LDA run on Hf2Te3S3, sheet, +2% biaxial strain in its plane finished: workfunction = 4.83 eV
WC run on TaVNb2S8, atomically thin sheet, -1.2% biaxial strain in its plane finished: workfunction = 5.47 eV
PBE run on FeBr2, sheet, +1% biaxial strain in its plane finished: workfunction = 5.17 eV
PBE run on NbSTe, atomically thin sheet, on the lattice of PtSTe (remark: doubtful) finished: workfunction = 5.08 eV
r²SCAN run on NbSeTe, atomically thin sheet finished: workfunction = 5.30 eV
LDA run on CoWS2Br2, atomically thin sheet (remark: doubtful) finished: workfunction = 5.15 eV
HSEsol run on ordered ReS1.5Se0.5, atomically thin sheet (remark: doubtful: this k-mesh is coarse for a metal) finished: workfunction = 5.08 eV
PBE run on niobium(IV) sulfide, atomically thin sheet, +1% biaxial strain in its plane finished: workfunction = 6.20 eV
MS2 run on NbAsBr, sheet (remark: doubtful) finished: workfunction = 4.13 eV
HSE06 run on Fe2S2Se, sheet (remark: not the ground state; doubtful: this k-mesh is coarse for a metal) finished: workfunction = 5.60 eV
RPBE+U run on Sr2CuO2I2, atomically thin sheet finished: workfunction = 6.06 eV
PBE run on SnSeTe, atomically thin sheet finished: workfunction = 5.22 eV
PBEsol run on ZrTiP2Cl2, sheet, +1% biaxial strain in its plane (remark: doubtful) finished: workfunction = 5.53 eV
AM05 run on SrZrTe6, atomically thin sheet, +0.75% biaxial strain in its plane (remark: doubtful) finished: workfunction = 4.50 eV
r²SCAN run on MoReSe4, atomically thin sheet, on the lattice of MoReS4 finished: workfunction = 4.36 eV
PBE run on molybdenum(IV) sulfide, atomically thin sheet (remark: doubtful) finished: workfunction = 5.71 eV
optB86b-vdW run on HfSnSe4, atomically thin sheet, -1% uniaxial strain along a shortest lattice vector finished: workfunction = 5.96 eV
LDA run on HfNbSeSTe2, atomically thin sheet, +4.8% uniaxial strain in its plane, at right angles to a shortest lattice vector, other dimensions held finished: workfunction = 5.07 eV
LDA run on SnSSe, atomically thin sheet, on the lattice of WSSe (remark: doubtful) finished: workfunction = 5.55 eV
WC run on Ta2PdS6, sheet, +1.5% biaxial strain in its plane finished: workfunction = 5.60 eV
RPBE run on VSn3S8, sheet, +3% biaxial strain in its plane (remark: doubtful: the cells may be in different spin or electronic states, so their differences needn't come from the stated change) finished: workfunction = 6.22 eV
PBEsol run on Mn2SeTe, sheet (remark: doubtful) finished: workfunction = 4.56 eV
LDA run on nickel monotelluride, atomically thin sheet, +2.4% biaxial strain in its plane finished: workfunction = 4.53 eV
r²SCAN run on HfNbSe4, atomically thin sheet finished: workfunction = 5.11 eV